Task: estimate the hybrid DFT (HSE06) result for CuSi2P3 (Imm2, #44).
Answer: computed minimum direct band gap 0.27 eV, computed electronic band gap E_g with SOC included 0.27 eV and computed minimum vertical band gap in the presence of SOC 0.27 eV

Task: estimate the r2SCAN+rVV10 result for PdTe2Se2 (C2/m, #12).
Answer: 4p-projected electron count per Se site in the occupied bands 4.4 and mean energy of the filled selenium 4p states measured from the Fermi level -3.05 eV

Q: What does DFT (r2SCAN) give for La5NiZn2 (Pbam, #55)?
A: The mean atoms-in-molecules (AIM) charge on La is 0.95 e, the mean atoms-in-molecules (AIM) charge on Ni is -1.76 e and the mean atoms-in-molecules (AIM) charge on Zn is -1.49 e.

Task: estimate the DFT (r2SCAN) result for La2AgZn3In4 (P-4m2, #115).
Answer: Re(ε) at 633 nm -3.7 and imaginary relative permittivity (2nk) at 633 nm 22